Calculated properties

Q: What does r2SCAN+rVV10 give for hexagonal PdZn3 (P-6m2)?
A: The density of states within about 0.2 eV of the Fermi level is 0.298 states/eV per atom and the mean Fermi velocity is 8.319 10⁵ m/s.

Task: estimate the SCAN result for hexagonal lanthanum monotelluride (P6_3/mmc).
Answer: density of states within about 0.2 eV of the Fermi level 0.643 states/eV per atom